r2SCAN gives the (0001) surface of TiZn6 (R-3m) (13.8 Å film) an average nearest-neighbour interatomic distance of 2.495 Å, a vertical distance between the film's topmost and bottommost nuclei of 12.04 Å and a smallest interatomic separation of 2.427 Å.
HSE06 gives the IrSiTe (010) surface (#14) (thickness t = 6.3 Å) an average nearest-neighbour interatomic distance of 2.397 Å, a vertical distance between the film's topmost and bottommost nuclei of 4.833 Å and a smallest interatomic separation of 2.276 Å.
r2SCAN predicts that the FeCo₅Ni₂ (100) surface (#139) (thickness t = 5.2 Å) has an average nearest-neighbour interatomic distance of 2.431 Å, a vertical distance between the film's topmost and bottommost nuclei of 3.476 Å and a smallest interatomic separation of 2.412 Å.
r2SCAN gives the Nb₆Mo (100) surface (#12) (thickness t = 10.2 Å) an average nearest-neighbour interatomic distance of 2.746 Å, a vertical distance between the film's topmost and bottommost nuclei of 8.908 Å and a smallest interatomic separation of 2.602 Å.
PBEsol gives a (101) slab of BaCo₂Si₂ (approximately 11 Å thick, indexed in the ordered unit cell, with Ge on the outermost Si sites) an average nearest-neighbour interatomic distance of 2.427 Å, a height difference Δz between the highest and lowest atoms of 10.21 Å and a nearest-neighbor distance between a substituted site and the rest of the film of 2.210 Å.
r2SCAN predicts that the RhAl₈ (100) surface (#139) (thickness t = 4.2 Å) has an average nearest-neighbour interatomic distance of 2.720 Å, a vertical distance between the film's topmost and bottommost nuclei of 2.814 Å and a smallest interatomic separation of 2.656 Å.
HSE06 gives the Ca₂NbN₃ (001) surface (#15) (thickness t = 10.5 Å) an average nearest-neighbour interatomic distance of 2.050 Å, a vertical distance between the film's topmost and bottommost nuclei of 10.02 Å and a smallest interatomic separation of 1.863 Å.
r2SCAN predicts that the MnFe₃ (0001) surface (#194) (thickness t = 5.8 Å) has an average nearest-neighbour interatomic distance of 2.563 Å, a vertical distance between the film's topmost and bottommost nuclei of 4.518 Å and a smallest interatomic separation of 2.542 Å.
HSE06 gives the ordered Sr₀.₈Ca₀.₂O (110) surface (#87) (thickness t = 11.3 Å) an average nearest-neighbour interatomic distance of 2.411 Å, a vertical distance between the film's topmost and bottommost nuclei of 10.04 Å and a smallest interatomic separation of 2.295 Å.
PBEsol predicts that the Y₃PtAl₃Si₂ (101̄0) surface (#189) (thickness t = 11.8 Å) has an average nearest-neighbour interatomic distance of 2.708 Å, a vertical distance between the film's topmost and bottommost nuclei of 10.80 Å and a smallest interatomic separation of 2.592 Å.
PBEsol gives the MnFe₂CoNi₂ (110) surface (#99) (thickness t = 3.5 Å) an average nearest-neighbour interatomic distance of 2.400 Å, a vertical distance between the film's topmost and bottommost nuclei of 2.082 Å and a smallest interatomic separation of 2.352 Å.
PBEsol gives a (010) slab of Fe₂Zr₃Si₄ (approximately 8 Å thick, indexed in the ordered unit cell, with Co on the outermost Fe sites) an average nearest-neighbour interatomic distance of 2.394 Å, a height difference Δz between the highest and lowest atoms of 6.043 Å and a nearest-neighbor distance between a substituted site and the rest of the film of 2.170 Å.
HSE06 gives the (11-20) surface of CdGa4Sb4S (R3m) (4.3 Å film) an average nearest-neighbour interatomic distance of 2.523 Å, a vertical distance between the film's topmost and bottommost nuclei of 2.870 Å and a smallest interatomic separation of 2.248 Å.
HSE06+D3 predicts that a nanosheet of Ag₂TeI₆ (#162) (4-layer) has an average nearest-neighbour interatomic distance of 2.960 Å, a height difference Δz between the highest and lowest atoms of 24.64 Å and an average spacing between adjacent layers of 7.053 Å.
HSE06+D3 gives a nanosheet of WMo₂SSe₅ (#8) (2-layer) an average nearest-neighbour interatomic distance of 2.469 Å, a height difference Δz between the highest and lowest atoms of 9.960 Å and an average spacing between adjacent layers of 6.585 Å.
r2SCAN predicts that the (110) surface of Ca3FeN3 (Cmcm) (12.8 Å film) has an average nearest-neighbour interatomic distance of 2.015 Å, a vertical distance between the film's topmost and bottommost nuclei of 11.62 Å and a smallest interatomic separation of 1.679 Å.